Crystal & Space group & System & Theory & Remark & Highest zone-center phonon frequency [cm⁻¹] \\
\hline
PtSnO$_4$ & I4$_1$md & - & DFT-HSE06 & without LO-TO splitting & 804 \\
ordered Ta$_{0.5}$Nb$_{0.5}$Ru & P4/mmm & - & PET-OMAD-S (machine-learned potential) & without LO-TO splitting & 215 \\
GaAuNi$_2$ & Fm$\bar{3}$m & - & DFT-HSE06 & without LO-TO splitting & 213 \\
Rb2NbSeCl5 & I4mm & at 6 GPa & r²SCAN+D3(BJ) & without LO-TO splitting & 371 \\
InSnRbBr$_4$Cl$_2$ & C2 & -2.4% biaxial strain in the (001) plane & r²SCAN+D3(BJ) & without LO-TO splitting & 245 \\
Au$_2$Na$_2$Se$_3$S & Amm2 & - & PET-OMat-S (machine-learned potential) & without LO-TO splitting & 300 \\
ordered Cs$_{0.5}$K$_{0.5}$H & R3m & - & PBEsol+D4 & without LO-TO splitting & 766 \\
Sn$_2$Ir$_2$Mg & P$\bar{3}$m1 & +1.5% biaxial strain in the (11-20) plane, other dimensions held & DFT-r2SCAN & without LO-TO splitting & 285 \\